Computed values

* polar orthorhombic (Pca21) ZrO2, (111) film at +2% biaxial strain, uniform polarization reversal through the tetragonal structure: r²SCAN+rVV10 (remark: this method missed its lab check; real films switch at far lower fields) E_c,int from the path's maximum slope, forward direction 8.3 MV/cm, intrinsic E_c from the steepest slope of the path (backward) 8.3 MV/cm
* Mo1 P1 in P6̄m2, #187: rev-vdW-DF2 (remark: not checked against measurements) ΔG_f(200 °C) in the harmonic approximation, relative to solid Mo and black P -0.654 eV per atom, ΔG_f(300 °C) in the harmonic approximation, relative to solid Mo and black P -0.649 eV per atom, ΔG_f(400 °C) in the harmonic approximation, relative to solid Mo and black P -0.643 eV per atom
* fluorinated monoclinic HfO2(001), with 7.6 bridging F per nm², recoil ejection of HfF from the surface, kick along the outward normal to the group HfF as a whole with ligands that it shared with its neighbours, which has 4 Hf-O, 1 Hf-F and 1 F-Hf bonds to the surface and whose Hf lies 1.13 Å below the highest atom, 1.06 nm² cell at 0 K: r²SCAN molecular dynamics (remark: not checked against measurements; may be off, as the trajectory didn't conserve energy well) estimated outward kinetic energy of the ejected HfF₂O after a recoil of 14.26 eV 0.26 eV
* a-InGaZnO (In:Ga:Zn = 1:3:2) with one O atom replaced by N, per-site values, averaged: HISS (remark: a learned potential made the glass; not checked against measurements, and a related check on crystals missed) ΔE_rxn of O vacancy filling (½N₂ reference, charge 0 → -1, E_F = E_C, negative when favored) -0.63 eV, ΔE_rxn of O vacancy filling (½N₂ reference, charge +2 → -1, E_F = E_C, negative when favored) -2.22 eV
* a-SiO₂ with a surface OH coverage of 4.1 per nm², reaction O-[C8H11O2Si]* + Ru(EtCp)2 → O-Ru(EtCp)* + [C8H11O2Si]EtCp (Ru(EtCp)2 = bis(ethylcyclopentadienyl)ruthenium) at a full inhibitor layer of trimethoxy(phenyl)silane (bound by SiPh(OMe)3 + H* → SiC8H11O2* + CH4O; 2.1 per nm²), less one molecule per cell,, 1.45 nm² slab cell, gas phase at 10 Pa: transition-state theory on HSE06-D3(BJ)//r²SCAN+rVV10 (remark: not checked against measurements; a higher saddle may lie on the way; from a constrained structure, not a true saddle; one patch of a glass that a learned potential made; the reference layer relaxed to a lower form; the slab has a lower form; with estimated vibrations) log₁₀ of the net reaction rate per surface site (s⁻¹) at 150 °C, side reactions ignored -49.7, log₁₀ of the net reaction rate per surface site (s⁻¹) at 250 °C, side reactions ignored -40.5, log₁₀ of the net reaction rate per surface site (s⁻¹) at 350 °C, side reactions ignored -34.2
* Ir(111) surface with a 1/4 ML (2×2) oxygen overlayer in fcc hollow sites, O atom (bonded to C; one of 4 alike) of intact adsorbed Mo(CO)6, θ = 0.98 nm⁻²: r²SCAN+rVV10 (remark: partly dissociated, with a bond stretched by over 18%; at best metastable, as a reacted form is lower; a bond of the surface opens) bond length d(O-C) 1.14 angstrom, height h above the top non-H atom of the adsorbate-free slab 2.0 angstrom
* polar orthorhombic (Pca21) Hf₀.₅Zr₀.₅O₂ with La on 12.5% of the cation sites and Nb on 12.5% of the cation sites, fully relaxed, one Hf₁₂Zr₁₂La₄Nb₄O₆₄ SQS, uniform shift-across (SA) switching path through Pbcm, O passing through the cation planes: GGA-PBEsol (remark: not checked against measurements) polarization reversal barrier 111.8 meV per formula unit, E_reversed − E_initial (dopants fixed in place) 3.7 meV per formula unit, half the switched polarization along c 69.6 μC cm⁻²
* hydrogen-covered silicon (001) 2×1 surface, reaction PH3(g) + H* → PH2* + H2(g) (exchange with a surface group; the two bonds swap partners) at a surface Ge atom next to Si, 2.36 nm² supercell: r²SCAN+rVV10 zero-point vibrational contribution to the activation energy out of the adsorbed precursor state -0.09 eV, zero-point energy correction to the transition-state energy relative to the separated reactants -0.04 eV, ZPE correction to the adsorption energy of the unreacted adsorbed state 0.05 eV, zero-point energy correction to the reaction energy from the separated reactants to the separated products -0.10 eV
* organosilicate glass (SiCOH) with 25% of its bridges as Si-CH₂-Si (Si₃₂C₁₆O₄₈H₃₂ model), reaction Si-C + NH3 → Si-NH2 + H-C of one molecule with one Si-C bond, one site picked for a low-lying TS, d(Si–C) = 1.86 Å, attacked Si bound to 2 O + 2 C, leaving C to 2 H + 2 Si, ∠Si–C–X = 105°, 106°, 126°: r²SCAN+rVV10 (remark: this method missed its lab check on reaction energies; the glass is a bond-switching model) energy of reaction from the separated gas molecule and glass, negative when energetically favored -0.44 eV
* AlN(101̄0) with NH₂ and H coadsorbed one per site on all first-layer Al and N atoms respectively, band of the Al-N stretch of NH bonded to Al and Hf (mixed with the motion of the slab's own bonds; one mode per cell) at the reacting site after the step N-H* + Hf(NEtMe)4 → N-Hf(NEtMe)3* + HNEtMe, 0.9 nm² surface cell: r²SCAN+rVV10 (remark: noisy force constants; the product may have lower forms) band position (harmonic approximation) 813 1/cm
* first transition state for cleavage of the Ta–O bond in the Ta₂O₅ cluster model TaO(OH)₂-OTaO(OH)₂ by H₂PO₄⁻ in aqueous solution, 3 further explicit waters, etchant at 1 mol/L, a path on which the metal first binds the new group; at this point: Ta-O forms: B3LYP-D4/C-PCM Ta–O distance to the leaving group 1.970 angstrom, unsigned wavenumber of the imaginary mode 90 1/cm, d(Ta–O) of the forming bond 3.016 angstrom, entering group–reaction centre–leaving group angle 75 degrees
* two H at a single O vacancy site in amorphous In Zn oxide with In and Zn in the atomic ratio 1:3, per-site values, averaged: HSE06 + transition-state theory with r²SCAN prefactors (remark: a learned potential made the glass; not checked against measurements; in r2SCAN it would probably ionise first at some sites; a larger cell would probably lower r2SCAN's barrier at most sites) lg of the lowest-barrier 2 metal–H → H₂ rate in s⁻¹, 0 charge state, 100 °C -2.8, lg of the lowest-barrier 2 metal–H → H₂ rate in s⁻¹, 0 charge state, 250 °C 1.8, lg of the lowest-barrier 2 metal–H → H₂ rate in s⁻¹, 0 charge state, 400 °C 4.4
* otherwise clean Si(001)-2×1, reaction SiHCl* → SiCl* + H* (decomposition of an adsorbed fragment; the group's H moves to a surface Si atom that is bonded to its site) bridging neighbouring atoms of two dimers in one row (Si and Si), 2.36 nm² cell: HSE06-D3(BJ)//r²SCAN+rVV10 (remark: r2SCAN+rVV10 missed its lab check on barriers; a spin crossing wasn't calculated; a state with two lone dangling bonds may have a lower, spin-polarized form; its electronic state is in doubt) backward reaction barrier 0.98 eV
* S substituting for Al at the Σ9 (221)[11̄0] symmetric tilt grain boundary in CsCl-type RuAl, one impurity atom per 0.80 nm²: r²SCAN (remark: not checked against measurements) lowest segregation energy, referenced to a substitutional site in bulk RuAl (negative values favour segregation) -0.80 eV
* gas-phase reaction Cu(hfac)(CO) → Cu(hfac) + CO, hfac: hexafluoroacetylacetonato: CCSD(T)//PBE0-D3(BJ) enthalpy of bond dissociation at 298 K 153.0 kJ mol⁻¹
* SiO₂/Si(001) (model 3), Si atom (bonded to 1 H at 1.69 Å and 4 Si at 2.34 to 2.49 Å; bonded to the added H; 7.8 Å into the Si from the interface) at interstitial H (charge -1; 8.9 Å into the Si from the interface) in a stack: r²SCAN ΔSCF on HSE06 geometries (remark: atoms' shifts narrowly missed their lab check; one small model of the interface; the frozen core made Si's shifts 12% too large in test molecules) BE(Si 2p) − mean BE(Si 2p inside defect-free Si) -0.47 eV
* Al substituting for Sc at the Σ5 (210)[001] symmetric tilt grain boundary in L12 Al3Sc, one antisite atom per 1.12 nm²: r²SCAN (remark: not checked against measurements; the antisite atom relaxes over 1 Å off that site) lowest segregation energy, referenced to a substitutional site in bulk Al₃Sc (negative values favour segregation) -0.44 eV
* an isolated pair of neutral Sb and Pb atoms, lowest electronic state found, relative to the separate atoms: scalar-relativistic ωB97M-V (remark: not checked against measurements) interatomic potential energy U(r) at r = 0.9 Å 578.3 eV, interatomic potential energy U(r) at r = 1 Å 367.2 eV, interatomic potential energy U(r) at r = 1.1 Å 234.3 eV
* gas-phase fragmentation reaction [SnF(OH)₃]⁺ → [OH]⁺ + SnF(OH)₂: ωB97M-V//ωB97X-D3(BJ) (remark: not checked against measurements) D(0 K) 5.57 eV
* O_i in a-Ga₂O₃, at a site where it relaxes in charge state 0 to a peroxide ion, with O–Ga bonds of 1.92 and 2.08 Å on one O and 1.89 and 2.10 Å on the other: HISS (remark: a learned potential made the glass; not checked against measurements, and a related check on crystals missed; one site in one model; includes a lasting rearrangement of the glass) (0/2-) defect level below the bottom of the conduction band 2.10 eV, (0/2-) defect level above the top of the valence band 2.63 eV
* a-InGaZnO (In:Ga:Zn = 2:1:2), In atom (bonded to 5 O; 3.91 Å from the defect) at interstitial H (charge -1; as H on metal; nearest metals Zn at 1.7 Å, Zn at 1.7 Å, In at 2.7 Å, In at 3.2 Å and Zn at 3.4 Å): HSE06 on r²SCAN geometries (remark: such values missed their lab check, which had only other elements; a learned potential made the glass; usually not the lowest form at this charge) ¹¹⁵In quadrupolar coupling constant C_Q 313 MHz
* SiCl₃N(C(CH₃)(NCH(CH₃)₂))(CH(CH₃)₂) adsorbed on the (110) surface of CoSi₂ terminated by both Co and Si: r²SCAN+rVV10//rev-vdW-DF2 (remark: the same calculation in rev-vdW-DF2 missed its lab check; a lower, chelated state may have been missed) adsorbate binding energy (negative = attractive) -0.58 eV, formation energy w.r.t. CH₄(g), NH₃(g), SiH₄(g), HCl(g) and H₂(g) 3.93 eV
* β-Si₃N₄(0001) surface terminated with 6.0 NH₂ and 6.0 NH per nm², band of the scissor of CH2 bonded to C and N (mixed with the antisymmetric deformation of CH3 bonded to N; 2 modes per cell) at the reacting site after the step N-H* + Hf(NEtMe)4 → N-Hf(NEtMe)3* + HNEtMe, 1.5 nm² surface cell: r²SCAN+rVV10 (remark: the product may have lower forms) relative weight of the specified vibration in the band 49 %
* clean TiN(100) surface, MoCl5 adsorbed on a full inhibitor layer of hexafluoroacetylacetone (enol) (bound by Hhfac → C5HO2F6* + ½ H2; 2.8 per nm²), less one molecule per cell,, surface cell area 1.78 nm²: transition-state theory on optB88-vdW//r²SCAN+rVV10 (remark: not checked against measurements; its electronic state is in doubt; with estimated vibrations) k_B T² d ln k_des/dT for molecular desorption at 400 °C 4.08 eV, log10 of the molecular desorption rate constant in s⁻¹ at 250 °C -20.1, log10 of the molecular desorption rate constant in s⁻¹ at 400 °C -11.3, log10 of the molecular desorption rate constant in s⁻¹ at 550 °C -5.7